We ran r2SCAN meta-GGA on AlAs [F-43m] (in compression along [110], other stresses relaxed) (remark: past the first instability in r2SCAN) and found that its true compressive stress at 14% compression is 23.0 GPa, its true compressive stress at 16% compression is 27.0 GPa, its true compressive stress at 18% compression is 28.9 GPa, its true compressive stress at 19% compression is 28.4 GPa and its true compressive stress at 20% compression is 27.3 GPa.